Simulation summary

When polar orthorhombic (Pca21) ZrO2 with Lu on 12.5% of the cation sites and Ta on 12.5% of the cation sites (stress-free, one quasi-random Zr24Lu4Ta4O64 cell) is calculated with DFT-LDA (remark: not checked against measurements), the Hill bulk modulus, BH is 218 GPa and the G_VRH is 107 GPa.
We ran GGA-PBEsol on praseodymium-doped HfO2 in the polar Pca2_1 phase, Pr on 12.5% of cation sites with compensating V_O on 3.12% of O sites (relaxed lattice parameters and positions (zero stress), one Hf28Pr4O62 SQS, no configurational averaging) (remark: not checked against measurements; the polar phase is strongly distorted) and found that its Hill bulk modulus, BH is 192 GPa and its G_VRH is 86 GPa.
We ran GGA-PBEsol on polar orthorhombic HfO2 (space group 29) with a cation-site Ce fraction of 25% (relaxed lattice parameters and positions (zero stress), one Hf24Ce8O64 SQS, no configurational averaging) (remark: not checked against measurements) and found that its Hill bulk modulus, BH is 213 GPa and its G_VRH is 91 GPa.
When tetragonal (P42/nmc) Hf0.5Zr0.5O2 with Gd on 12.5% of the cation sites and Ta on 12.5% of the cation sites (stress-free, one quasi-random Hf12Zr12Gd4Ta4O64 cell) is calculated with r2SCAN+rVV10 (remark: not checked against measurements; the tetragonal cell is distorted, and is tetragonal only on average), the Hill bulk modulus, BH is 199 GPa and the G_VRH is 64 GPa.
When polar orthorhombic Hf0.5Zr0.5O2 (space group 29) with a cation-site Te fraction of 12.5% (relaxed lattice parameters and positions (zero stress), one Hf14Zr14Te4O64 SQS, no configurational averaging) is calculated with DFT-LDA (remark: not checked against measurements), the Hill bulk modulus, BH is 216 GPa and the G_VRH is 106 GPa.
When polar orthorhombic Hf0.5Zr0.5O2 (space group 29) with a cation-site Sn fraction of 18.8% (relaxed lattice parameters and positions (zero stress), one Hf13Zr13Sn6O64 SQS, no configurational averaging) is calculated with DFT-LDA (remark: not checked against measurements; uncertain, as one strain is very soft), the Hill bulk modulus, BH is 190 GPa and the G_VRH is 105 GPa.
We ran DFT-LDA on polar orthorhombic (Pca21) ZrO2 with Ca on 9.38% of the cation sites and compensating vacancies on 4.69% of the O sites (stress-free, one quasi-random Zr29Ca3O61 cell) (remark: not checked against measurements; the polar phase is strongly distorted; uncertain, as one strain is very soft) and found that its Hill bulk modulus, BH is 206 GPa and its G_VRH is 85 GPa.
When Pca2_1 Hf0.5Zr0.5O2:(Al,Ga) with 3.12% Al and 3.12% Ga on the cation sublattice and 1.56% charge-compensating V_O on the O sublattice (relaxed lattice parameters and positions (zero stress), one Hf15Zr15AlGaO63 SQS, no configurational averaging) is calculated with DFT-LDA (remark: not checked against measurements), the Hill bulk modulus, BH is 214 GPa and the G_VRH is 91 GPa.
When polar orthorhombic (space group No. 29) Hf0.5Zr0.5O2 with La on 6.25% of cation sites, compensating V_O on 1.56% and uncompensated V_O on 3.12% of O sites (relaxed lattice parameters and positions (zero stress), one Hf15Zr15La2O61 SQS, no configurational averaging) is calculated with GGA-PBEsol (remark: not checked against measurements; the gap is narrow, which makes responses unsure), the Hill bulk modulus, BH is 193 GPa and the G_VRH is 95 GPa.
When lanthanum-doped Hf0.5Zr0.5O2 in the polar Pca2_1 phase, La on 6.25% of cation sites with compensating V_O on 1.56% of O sites (relaxed lattice parameters and positions (zero stress), one Hf15Zr15La2O63 SQS, no configurational averaging) is calculated with DFT-LDA (remark: not checked against measurements), the Hill bulk modulus, BH is 215 GPa and the G_VRH is 103 GPa.
When a tetragonal P42/nmc HfO2 supercell with substitutional Si clustered on adjacent positions making up 12.5% of the cation sublattice (fully relaxed Hf28Si4O64 supercell) is calculated with r2SCAN+rVV10 (remark: not checked against measurements; the tetragonal cell is distorted, and is tetragonal only on average), the Hill bulk modulus, BH is 200 GPa and the G_VRH is 70 GPa.
When polar orthorhombic ZrO2 (space group 29) with a cation-site Sn fraction of 25% (relaxed lattice parameters and positions (zero stress), one Zr24Sn8O64 SQS, no configurational averaging) is calculated with r²SCAN (remark: not checked against measurements; uncertain, as one strain is very soft), the Hill bulk modulus, BH is 96 GPa and the G_VRH is 70 GPa.
When yttrium-doped Hf0.5Zr0.5O2 in the polar Pca2_1 phase, Y on 12.5% of cation sites with compensating V_O on 3.12% of O sites (relaxed lattice parameters and positions (zero stress), one Hf14Zr14Y4O62 SQS, no configurational averaging) is calculated with r²SCAN (remark: not checked against measurements), the Hill bulk modulus, BH is 202 GPa and the G_VRH is 89 GPa.
When lutetium-doped Hf0.5Zr0.5O2 in the polar Pca2_1 phase, Lu on 6.25% of cation sites with compensating V_O on 1.56% of O sites (relaxed lattice parameters and positions (zero stress), one Hf15Zr15Lu2O63 SQS, no configurational averaging) is calculated with DFT-LDA (remark: not checked against measurements), the Hill bulk modulus, BH is 228 GPa and the G_VRH is 107 GPa.
When polar orthorhombic (Pca21) ZrO2 with Y on 12.5% of the cation sites and F on 6.25% of the anion sites (stress-free, one quasi-random Zr28Y4O60F4 cell) is calculated with DFT-LDA (remark: not checked against measurements), the Hill bulk modulus, BH is 217 GPa and the G_VRH is 101 GPa.
We ran HSE on iron-doped ZrO2 in the polar Pca2_1 phase, Fe on 12.5% of cation sites with compensating V_O on 3.12% of O sites (relaxed lattice parameters and positions (zero stress), one Zr28Fe4O62 SQS, no configurational averaging) (remark: not checked against measurements; the polar phase is strongly distorted) and found that its Hill bulk modulus, BH is 179 GPa and its G_VRH is 81 GPa.
We ran HSE on polar orthorhombic (Pca21) ZrO2 with Ga on 6.25% of the cation sites and F on 3.12% of the anion sites (stress-free, one quasi-random Zr30Ga2O62F2 cell) (remark: not checked against measurements) and found that its Hill bulk modulus, BH is 189 GPa and its G_VRH is 95 GPa.
When polar orthorhombic Hf0.5Zr0.5O2 (space group 29) with a cation-site Ce fraction of 3.12% (relaxed lattice parameters and positions (zero stress), one Zr16Hf15CeO64 SQS, no configurational averaging) is calculated with DFT-LDA (remark: not checked against measurements), the Hill bulk modulus, BH is 230 GPa and the G_VRH is 112 GPa.
When polar orthorhombic Hf0.5Zr0.5O2 (space group 29) with a cation-site Sn fraction of 12.5% (relaxed lattice parameters and positions (zero stress), one Hf14Zr14Sn4O64 SQS, no configurational averaging) is calculated with GGA-PBEsol (remark: not checked against measurements), the Hill bulk modulus, BH is 182 GPa and the G_VRH is 101 GPa.
When erbium-doped Hf0.5Zr0.5O2 in the polar Pca2_1 phase, Er on 12.5% of cation sites with compensating V_O on 3.12% of O sites (relaxed lattice parameters and positions (zero stress), one Hf14Zr14Er4O62 SQS, no configurational averaging) is calculated with r2SCAN+rVV10 (remark: not checked against measurements), the Hill bulk modulus, BH is 212 GPa and the G_VRH is 92 GPa.
When monoclinic (P21/c) HfO2 with Ti on 25% of the cation sites (stress-free, one quasi-random Hf24Ti8O64 cell) is calculated with r2SCAN+rVV10 (remark: not checked against measurements), the Hill bulk modulus, BH is 180 GPa and the G_VRH is 95 GPa.
We ran HSE on barium-doped Hf0.5Zr0.5O2 in the polar Pca2_1 phase, Ba on 6.25% of cation sites with compensating V_O on 3.12% of O sites (relaxed lattice parameters and positions (zero stress), one Hf15Zr15Ba2O62 SQS, no configurational averaging) (remark: not checked against measurements) and found that its Hill bulk modulus, BH is 178 GPa and its G_VRH is 94 GPa.
We ran r2SCAN+rVV10 on Ga+V co-substituted ZrO2 with the tetragonal P42/nmc structure (cation-site fractions: 6.25% Ga, 6.25% V) (relaxed lattice parameters and positions (zero stress), one Zr28Ga2V2O64 SQS, no configurational averaging) (remark: not checked against measurements; the tetragonal cell is distorted, and is tetragonal only on average) and found that its Hill bulk modulus, BH is 195 GPa and its G_VRH is 60 GPa.
When magnesium-doped ZrO2 in the polar Pca2_1 phase, Mg on 3.12% of cation sites with compensating V_O on 1.56% of O sites (relaxed lattice parameters and positions (zero stress), one Zr31MgO63 SQS, no configurational averaging) is calculated with HSE (remark: not checked against measurements), the Hill bulk modulus, BH is 200 GPa and the G_VRH is 101 GPa.